Relaxed structures from a DFT study of Mn on Pt's site at the 1/2⟨110⟩ 60° dislocation in Pt (Fm-3m)

They can include metastable forms and reference structures, such as a clean host or a free molecule. Learned potentials proposed many of the starting structures, and made any amorphous part.

The defect in the dipole's cell (MnPt629, net moment 4.2 μB), relaxed in PBEsol with the first 417 atoms held:
630
Lattice="42.2779 0 -0.6929 1.1936 27.1104 0.6847 0 0 8.3149" pbc="T T T"
Pt 19.886 1.14 -0.294
Pt 40.86 10.074 -0.264
Pt 42.398 12.442 -0.335
Pt 14.929 1.365 -0.198
Pt 28.166 5.28 -0.194
Pt 23.306 5.441 -0.23
Pt 25.012 7.633 -0.173
Pt 39.349 7.726 -0.17
Pt 36.134 9.88 -0.16
Pt 41.211 3.319 -0.053
Pt 37.839 5.403 -0.083
Pt 29.799 7.508 -0.136
Pt 34.577 7.553 -0.115
Pt 31.403 9.778 -0.118
Pt 26.667 9.852 -0.117
Pt 23.578 12.271 -0.046
Pt 20.491 14.74 0.061
Pt 22.11 16.962 0.119
Pt 6.497 8.136 0.16
Pt 19.104 19.406 0.208
Pt 20.867 21.591 0.25
Pt 3.283 10.302 0.276
Pt 22.611 23.738 0.27
Pt 1.832 7.935 0.397
Pt 19.376 26.111 0.375
Pt 3.902 3.552 0.641
Pt 0.425 5.613 0.55
Pt 2.385 1.282 0.67
Pt 5.384 5.79 0.67
Pt 7.409 1.505 0.841
Pt 22.359 1.022 1.047
Pt 17.409 1.259 1.143
Pt 24.053 3.176 1.091
Pt 12.444 1.446 1.191
Pt 19.124 3.394 1.151
Pt 9.064 3.68 1.159
Pt 30.59 5.237 1.244
Pt 25.738 5.352 1.16
Pt 20.866 5.542 1.173
Pt 15.929 5.752 1.247
Pt 27.405 7.556 1.227
Pt 22.625 7.728 1.214
Pt 41.734 7.829 1.162
Pt 38.498 9.97 1.181
Pt 14.135 3.605 1.255
Pt 35.419 5.313 1.308
Pt 40.266 5.507 1.277
Pt 10.762 5.854 1.346
Pt 32.19 7.507 1.269
Pt 36.963 7.631 1.253
Pt 17.899 7.949 1.26
Pt 13.284 8.148 1.343
Pt 29.034 9.793 1.27
Pt 33.769 9.811 1.255
Pt 24.306 9.941 1.27
Pt 19.616 10.17 1.302
Pt 25.925 12.167 1.324
Pt 42.171 1.156 1.377
Pt 8.763 8.133 1.436
Pt 14.958 10.408 1.369
Pt 21.236 12.392 1.36
Pt 16.558 12.638 1.411
Pt 22.828 14.614 1.423
Pt 2.049 26.11 1.411
Pt 7.009 26.345 1.436
Pt 10.299 10.499 1.458
Pt 11.866 12.784 1.473
Pt 18.149 14.861 1.467
Pt 13.451 15.044 1.499
Pt 8.742 15.061 1.545
Pt 19.773 17.083 1.526
Pt 15.062 17.283 1.539
Pt 10.327 17.362 1.539
Pt 7.154 19.589 1.536
Pt 3.893 21.74 1.505
Pt 8.726 21.892 1.52
Pt 5.439 24.047 1.453
Pt 5.625 10.413 1.583
Pt 7.17 12.741 1.56
Pt 4.032 14.919 1.631
Pt 5.595 17.263 1.58
Pt 21.477 19.298 1.577
Pt 2.381 19.417 1.591
Pt 16.719 19.502 1.596
Pt 11.931 19.631 1.558
Pt 13.566 21.857 1.617
Pt 10.327 24.161 1.561
Pt 4.186 8.041 1.68
Pt 0.937 10.184 1.742
Pt 2.468 12.557 1.679
Pt 18.426 21.693 1.653
Pt 20.14 23.853 1.695
Pt 15.229 24.049 1.711
Pt 21.849 25.993 1.715
Pt 11.971 26.372 1.709
Pt 16.908 26.219 1.792
Pt 2.878 5.714 1.933
Pt 1.406 3.435 2.005
Pt 4.893 1.414 2.082
Pt 6.46 3.672 2.175
Pt 42.398 12.442 2.437
Pt 19.886 1.14 2.478
Pt 9.943 1.492 2.474
Pt 21.594 3.28 2.498
Pt 23.306 5.441 2.541
Pt 40.859 10.074 2.507
Pt 14.929 1.365 2.573
Pt 16.637 3.508 2.587
Pt 28.166 5.28 2.577
Pt 18.411 5.65 2.59
Pt 8.079 5.824 2.644
Pt 29.799 7.508 2.636
Pt 25.012 7.633 2.599
Pt 39.349 7.726 2.602
Pt 20.252 7.835 2.617
Pt 36.134 9.88 2.612
Pt 41.211 3.319 2.719
Pt 11.615 3.668 2.662
Pt 37.839 5.403 2.688
Pt 13.394 5.828 2.683
Pt 34.577 7.553 2.657
Pt 15.576 8.061 2.684
Pt 31.403 9.778 2.654
Pt 26.667 9.852 2.654
Pt 21.955 10.049 2.667
Pt 17.285 10.295 2.717
Pt 23.578 12.271 2.726
Pt 11.017 8.177 2.773
Pt 12.629 10.482 2.798
Pt 18.898 12.518 2.77
Pt 14.214 12.732 2.826
Pt 20.491 14.74 2.833
Pt 2.986 23.939 2.84
Pt 4.534 26.236 2.789
Pt 6.497 8.136 2.932
Pt 7.97 10.47 2.898
Pt 9.519 12.784 2.899
Pt 15.803 14.967 2.87
Pt 11.096 15.078 2.904
Pt 22.11 16.962 2.891
Pt 17.423 17.193 2.923
Pt 7.96 17.331 2.938
Pt 12.695 17.344 2.923
Pt 4.767 19.512 2.939
Pt 9.541 19.634 2.925
Pt 6.312 21.83 2.886
Pt 11.142 21.902 2.95
Pt 7.883 24.131 2.87
Pt 9.486 26.403 2.935
Pt 3.283 10.302 3.048
Pt 4.817 12.664 3.001
Pt 6.387 15.004 2.968
Pt 3.231 17.173 3.01
Pt 19.104 19.406 2.98
Pt 14.325 19.58 2.967
Pt 20.867 21.591 3.021
Pt 15.994 21.783 3.035
Pt 22.611 23.738 3.042
Pt 12.779 24.121 3.044
Pt 1.679 14.814 3.077
Pt 17.681 23.958 3.103
Pt 19.376 26.111 3.147
Pt 1.832 7.935 3.169
Pt 14.443 26.308 3.173
Pt 0.425 5.613 3.322
Pt 2.385 1.282 3.441
Pt 3.902 3.552 3.412
Pt 5.385 5.79 3.442
Pt 7.409 1.505 3.613
Pt 22.359 1.022 3.818
Pt 17.409 1.259 3.915
Pt 24.053 3.176 3.863
Pt 19.124 3.394 3.923
Pt 9.064 3.68 3.931
Pt 25.738 5.352 3.931
Pt 20.866 5.543 3.944
Pt 41.734 7.829 3.933
Pt 12.444 1.446 3.963
Pt 14.135 3.605 4.027
Pt 30.59 5.237 4.016
Pt 40.266 5.507 4.048
Pt 15.929 5.752 4.018
Pt 32.19 7.507 4.04
Pt 27.405 7.556 3.998
Pt 36.963 7.631 4.025
Pt 22.625 7.728 3.986
Pt 17.9 7.949 4.032
Pt 29.034 9.793 4.042
Pt 33.769 9.811 4.026
Pt 24.306 9.941 4.042
Pt 38.498 9.97 3.953
Pt 42.171 1.156 4.149
Pt 35.419 5.313 4.079
Pt 10.763 5.854 4.118
Pt 13.284 8.148 4.114
Pt 19.616 10.17 4.074
Pt 14.958 10.408 4.14
Pt 25.925 12.167 4.095
Pt 21.236 12.392 4.132
Pt 8.763 8.133 4.208
Pt 10.299 10.499 4.23
Pt 16.558 12.638 4.183
Pt 11.866 12.784 4.245
Pt 22.828 14.614 4.195
Pt 18.149 14.861 4.239
Pt 5.439 24.047 4.225
Pt 2.049 26.11 4.182
Pt 7.009 26.345 4.208
Pt 7.17 12.741 4.331
Pt 13.451 15.044 4.271
Pt 8.742 15.061 4.316
Pt 19.773 17.083 4.298
Pt 15.062 17.283 4.311
Pt 10.327 17.362 4.311
Pt 21.477 19.298 4.349
Pt 7.153 19.589 4.308
Pt 11.931 19.631 4.33
Pt 3.893 21.74 4.277
Pt 8.726 21.892 4.292
Pt 10.327 24.161 4.332
Pt 5.625 10.413 4.355
Pt 2.468 12.557 4.45
Pt 4.032 14.919 4.403
Pt 5.595 17.263 4.352
Pt 2.381 19.417 4.362
Pt 16.719 19.502 4.367
Pt 18.426 21.693 4.425
Pt 13.566 21.857 4.389
Pt 4.186 8.041 4.452
Pt 0.937 10.184 4.514
Pt 20.14 23.853 4.467
Pt 15.229 24.049 4.482
Pt 21.849 25.992 4.487
Pt 11.971 26.372 4.48
Pt 16.908 26.219 4.564
Pt 2.878 5.714 4.705
Pt 1.406 3.435 4.777
Pt 4.894 1.414 4.854
Pt 6.46 3.672 4.947
Pt 19.886 1.14 5.25
Pt 9.943 1.492 5.246
Pt 42.398 12.442 5.208
Pt 14.929 1.365 5.345
Pt 21.594 3.28 5.27
Pt 28.166 5.28 5.349
Pt 23.306 5.441 5.313
Pt 40.859 10.074 5.279
Pt 16.638 3.508 5.359
Pt 11.615 3.668 5.433
Pt 18.412 5.65 5.362
Pt 8.079 5.824 5.416
Pt 29.799 7.508 5.408
Pt 25.012 7.633 5.37
Pt 34.577 7.553 5.428
Pt 39.349 7.726 5.373
Pt 20.252 7.835 5.389
Pt 31.403 9.778 5.425
Pt 26.667 9.852 5.426
Pt 36.134 9.88 5.384
Pt 21.955 10.049 5.439
Pt 41.211 3.319 5.491
Pt 37.839 5.403 5.46
Pt 13.394 5.828 5.455
Pt 15.576 8.061 5.456
Pt 11.017 8.177 5.545
Pt 17.285 10.295 5.489
Pt 23.578 12.271 5.498
Pt 18.898 12.518 5.542
Pt 12.629 10.482 5.569
Pt 14.214 12.732 5.597
Pt 20.491 14.74 5.604
Pt 15.803 14.967 5.641
Pt 2.986 23.939 5.612
Pt 7.883 24.131 5.642
Pt 4.534 26.236 5.56
Pt 6.497 8.136 5.703
Pt 7.97 10.47 5.67
Pt 9.519 12.784 5.67
Pt 6.387 15.004 5.739
Pt 11.096 15.078 5.675
Pt 22.11 16.962 5.663
Pt 17.423 17.193 5.695
Pt 7.96 17.331 5.71
Pt 12.695 17.344 5.695
Pt 4.767 19.512 5.711
Pt 9.541 19.634 5.697
Pt 14.325 19.58 5.739
Pt 6.312 21.83 5.658
Pt 11.142 21.902 5.722
Pt 9.486 26.403 5.706
Pt 3.283 10.302 5.819
Pt 4.817 12.664 5.772
Pt 1.679 14.814 5.848
Pt 3.231 17.173 5.782
Pt 19.104 19.406 5.751
Pt 20.867 21.591 5.793
Pt 15.994 21.783 5.807
Pt 22.61 23.738 5.813
Pt 12.779 24.121 5.815
Pt 1.832 7.935 5.94
Pt 17.68 23.958 5.875
Pt 19.376 26.111 5.919
Pt 14.443 26.308 5.944
Pt 0.425 5.613 6.093
Pt 2.385 1.282 6.213
Pt 3.902 3.552 6.184
Pt 5.385 5.79 6.213
Pt 7.409 1.505 6.384
Pt 22.359 1.022 6.59
Pt 24.053 3.176 6.634
Pt 17.409 1.259 6.687
Pt 12.444 1.446 6.735
Pt 19.124 3.394 6.695
Pt 9.064 3.68 6.702
Pt 25.738 5.352 6.703
Pt 20.866 5.543 6.716
Pt 41.734 7.829 6.705
Pt 38.498 9.97 6.725
Pt 14.135 3.605 6.798
Pt 30.59 5.237 6.788
Pt 40.266 5.507 6.82
Pt 15.929 5.752 6.79
Pt 32.19 7.507 6.812
Pt 27.405 7.556 6.77
Pt 36.963 7.631 6.797
Pt 22.625 7.728 6.758
Pt 17.9 7.949 6.803
Pt 29.034 9.793 6.814
Pt 33.769 9.811 6.798
Pt 24.306 9.941 6.814
Pt 19.616 10.17 6.846
Pt 42.171 1.156 6.921
Pt 35.419 5.313 6.851
Pt 10.762 5.854 6.889
Pt 13.284 8.148 6.886
Pt 14.958 10.408 6.912
Pt 25.925 12.167 6.867
Pt 21.236 12.392 6.904
Pt 8.763 8.133 6.98
Pt 10.299 10.499 7.002
Pt 16.558 12.638 6.954
Pt 11.866 12.784 7.017
Pt 22.828 14.614 6.966
Pt 18.149 14.861 7.011
Pt 13.451 15.044 7.042
Pt 3.893 21.74 7.048
Pt 5.439 24.047 6.996
Pt 2.049 26.11 6.954
Pt 7.009 26.345 6.979
Pt 5.625 10.413 7.126
Pt 7.17 12.741 7.103
Pt 8.742 15.061 7.088
Pt 19.773 17.083 7.07
Pt 5.595 17.263 7.123
Pt 15.062 17.283 7.083
Pt 10.327 17.362 7.083
Pt 21.477 19.298 7.12
Pt 2.381 19.417 7.134
Pt 16.719 19.502 7.139
Pt 7.153 19.589 7.08
Pt 11.931 19.631 7.101
Pt 8.726 21.892 7.063
Pt 10.327 24.161 7.104
Pt 4.186 8.041 7.224
Pt 2.468 12.557 7.222
Pt 4.032 14.919 7.174
Pt 18.426 21.693 7.196
Pt 13.566 21.857 7.16
Pt 20.14 23.853 7.239
Pt 0.937 10.184 7.286
Pt 15.229 24.049 7.254
Pt 21.849 25.992 7.259
Pt 16.908 26.219 7.336
Pt 11.971 26.372 7.252
Pt 1.406 3.435 7.549
Pt 2.878 5.714 7.477
Pt 4.893 1.414 7.625
Pt 6.46 3.672 7.718
Pt 9.943 1.492 8.018
Pt 21.594 3.28 8.042
Pt 16.637 3.508 8.131
Pt 18.411 5.65 8.134
Pt 11.615 3.668 8.205
Pt 8.079 5.824 8.187
Pt 13.393 5.828 8.227
Pt 20.252 7.835 8.16
Pt 15.576 8.061 8.227
Pt 21.955 10.049 8.211
Pt 11.017 8.177 8.317
Pt 17.285 10.295 8.261
Pt 12.629 10.482 8.341
Pt 18.898 12.518 8.314
Pt 4.533 26.236 8.332
Pt 7.97 10.47 8.442
Pt 14.214 12.732 8.369
Pt 9.519 12.784 8.442
Pt 15.803 14.967 8.413
Pt 11.096 15.078 8.447
Pt 6.312 21.83 8.429
Pt 2.986 23.939 8.384
Pt 7.883 24.131 8.414
Pt 4.817 12.664 8.544
Pt 6.387 15.004 8.511
Pt 17.423 17.193 8.467
Pt 7.96 17.331 8.482
Pt 12.695 17.344 8.467
Pt 4.767 19.512 8.483
Pt 9.541 19.634 8.468
Pt 14.325 19.58 8.511
Pt 11.142 21.902 8.493
Pt 9.485 26.403 8.478
Pt 1.679 14.814 8.62
Pt 3.231 17.173 8.554
Pt 15.994 21.783 8.578
Pt 17.68 23.958 8.647
Pt 12.779 24.121 8.587
Pt 14.443 26.308 8.716
Pt 24.828 0.912 -0.367
Pt 29.762 0.765 -0.284
Pt 26.504 3.084 -0.285
Pt 39.26 14.588 -0.258
Pt 37.696 12.225 -0.211
Pt 31.403 2.982 -0.144
Pt 33.005 5.251 -0.099
Pt 28.277 12.092 -0.077
Pt 32.986 12.084 -0.124
Pt 29.862 14.351 -0.052
Pt 34.557 14.408 -0.14
Pt 34.722 0.802 -0.03
Pt 39.685 1.029 0.011
Pt 36.294 3.098 -0.034
Pt 25.169 14.496 0.011
Pt 31.433 16.644 -0.035
Pt 32.959 19.066 -0.01
Pt 26.769 16.728 0.055
Pt 28.439 18.99 0.086
Pt 31.038 21.277 0.088
Pt 23.828 19.184 0.163
Pt 25.811 21.384 0.175
Pt 27.612 23.525 0.172
Pt 29.303 25.681 0.243
Pt 32.685 23.446 0.267
Pt 24.328 25.874 0.279
Pt 34.316 25.642 0.552
Pt 36.285 21.359 0.663
Pt 37.798 23.589 0.746
Pt 39.338 25.855 0.743
Pt 42.793 23.822 0.777
Pt 41.295 21.531 0.858
Pt 27.292 0.821 1.028
Pt 39.893 19.211 1.019
Pt 40.049 12.33 1.115
Pt 41.607 14.703 1.062
Pt 38.443 16.84 1.147
Pt 32.24 0.746 1.245
Pt 28.951 3.017 1.152
Pt 35.341 12.138 1.224
Pt 36.91 14.477 1.193
Pt 33.848 3.013 1.316
Pt 30.633 12.061 1.289
Pt 32.21 14.36 1.294
Pt 33.758 16.675 1.295
Pt 35.229 19.003 1.265
Pt 37.199 0.907 1.396
Pt 38.748 3.203 1.352
Pt 27.514 14.404 1.368
Pt 29.099 16.653 1.397
Pt 30.704 18.958 1.428
Pt 24.441 16.838 1.477
Pt 26.148 19.075 1.513
Pt 28.331 21.306 1.519
Pt 33.634 21.304 1.53
Pt 30.132 23.457 1.546
Pt 23.318 21.483 1.603
Pt 25.098 23.625 1.606
Pt 26.811 25.763 1.625
Pt 0.868 17.071 1.683
Pt 31.787 25.655 1.737
Pt 35.245 23.477 1.97
Pt 36.828 25.732 2.085
Pt 41.836 25.983 2.121
Pt 38.834 21.431 2.227
Pt 40.316 23.703 2.175
Pt 42.273 19.316 2.332
Pt 24.827 0.911 2.405
Pt 40.791 16.961 2.45
Pt 29.753 0.776 2.489
Pt 26.503 3.084 2.487
Pt 39.261 14.586 2.513
Pt 37.541 19.099 2.515
Pt 31.404 2.984 2.628
Pt 32.986 12.081 2.648
Pt 37.696 12.223 2.561
Pt 34.559 14.397 2.634
Pt 36.1 16.732 2.612
Pt 34.722 0.802 2.741
Pt 36.294 3.096 2.736
Pt 33.005 5.251 2.672
Pt 28.278 12.093 2.694
Pt 29.863 14.354 2.72
Pt 31.431 16.642 2.737
Pt 39.685 1.031 2.781
Pt 25.169 14.496 2.782
Pt 26.769 16.727 2.826
Pt 32.961 19.011 2.769
Pt 28.438 18.987 2.858
Pt 23.826 19.184 2.935
Pt 30.99 21.28 2.865
Pt 1.463 21.637 2.912
Pt 27.603 23.523 2.946
Pt 25.791 21.382 2.951
Pt 29.295 25.678 3.017
Pt 32.679 23.45 3.054
Pt 24.327 25.873 3.051
Pt 34.313 25.647 3.324
Pt 36.323 21.361 3.445
Pt 37.823 23.594 3.519
Pt 42.799 23.824 3.549
Pt 39.346 25.86 3.512
Pt 41.308 21.532 3.629
Pt 27.291 0.822 3.802
Pt 41.607 14.703 3.834
Pt 39.895 19.21 3.79
Pt 28.951 3.018 3.925
Pt 40.049 12.33 3.887
Pt 38.444 16.841 3.919
Pt 32.246 0.747 4.016
Pt 35.341 12.137 3.997
Pt 36.911 14.477 3.962
Pt 35.229 19.014 4.043
Pt 33.849 3.014 4.087
Pt 38.749 3.205 4.123
Pt 30.632 12.062 4.061
Pt 27.514 14.404 4.14
Pt 32.21 14.359 4.066
Pt 33.76 16.674 4.069
Pt 37.206 0.911 4.169
Pt 29.099 16.654 4.169
Pt 24.441 16.838 4.248
Pt 30.702 18.961 4.201
Pt 26.149 19.075 4.285
Pt 28.353 21.309 4.287
Pt 30.147 23.457 4.327
Pt 33.698 21.324 4.394
Pt 23.323 21.484 4.378
Pt 25.101 23.625 4.381
Pt 26.812 25.764 4.398
Pt 0.869 17.071 4.455
Pt 31.792 25.659 4.496
Pt 35.283 23.497 4.74
Pt 40.321 23.706 4.948
Pt 36.846 25.741 4.856
Pt 41.839 25.984 4.893
Pt 38.85 21.432 4.997
Pt 42.272 19.317 5.105
Pt 24.828 0.912 5.177
Pt 40.791 16.962 5.221
Pt 29.765 0.766 5.263
Pt 26.504 3.085 5.259
Pt 37.696 12.224 5.333
Pt 39.26 14.588 5.285
Pt 37.539 19.107 5.291
Pt 31.404 2.983 5.4
Pt 33.005 5.251 5.443
Pt 32.986 12.083 5.42
Pt 34.557 14.406 5.406
Pt 36.102 16.73 5.381
Pt 34.729 0.807 5.513
Pt 36.296 3.099 5.508
Pt 28.278 12.093 5.466
Pt 29.863 14.353 5.492
Pt 31.431 16.643 5.509
Pt 32.956 19.029 5.542
Pt 39.689 1.032 5.553
Pt 25.169 14.497 5.554
Pt 26.769 16.728 5.598
Pt 28.438 18.99 5.628
Pt 31.077 21.282 5.638
Pt 23.829 19.185 5.707
Pt 25.824 21.386 5.723
Pt 1.465 21.637 5.686
Pt 27.62 23.526 5.717
Pt 32.72 23.446 5.844
Pt 29.305 25.683 5.787
Pt 24.328 25.874 5.822
Pt 34.331 25.654 6.097
Pt 36.295 21.357 6.22
Pt 37.805 23.587 6.294
Pt 42.796 23.823 6.322
Pt 39.345 25.859 6.285
Pt 41.299 21.532 6.404
Pt 27.294 0.822 6.573
Pt 41.607 14.703 6.605
Pt 39.892 19.212 6.563
Pt 28.953 3.016 6.695
Pt 40.049 12.33 6.658
Pt 36.91 14.48 6.735
Pt 38.443 16.843 6.689
Pt 32.248 0.745 6.789
Pt 30.633 12.061 6.832
Pt 35.34 12.141 6.768
Pt 32.211 14.363 6.838
Pt 33.757 16.695 6.843
Pt 35.228 19.027 6.814
Pt 37.21 0.915 6.94
Pt 33.849 3.015 6.859
Pt 38.749 3.204 6.896
Pt 27.514 14.404 6.911
Pt 29.1 16.655 6.942
Pt 24.441 16.838 7.02
Pt 30.701 18.961 6.971
Pt 26.15 19.075 7.056
Pt 28.39 21.31 7.059
Mn 33.66 21.303 7.109
Pt 23.329 21.485 7.146
Pt 30.15 23.458 7.091
Pt 25.105 23.626 7.15
Pt 0.869 17.071 7.227
Pt 26.815 25.765 7.168
Pt 31.805 25.641 7.271
Pt 35.231 23.461 7.508
Pt 36.844 25.746 7.628
Pt 40.309 23.703 7.718
Pt 41.835 25.983 7.665
Pt 38.822 21.431 7.77
Pt 42.271 19.317 7.877
Pt 40.791 16.962 7.993
Pt 37.539 19.098 8.059
Pt 36.101 16.73 8.154
Pt 1.461 21.637 8.456
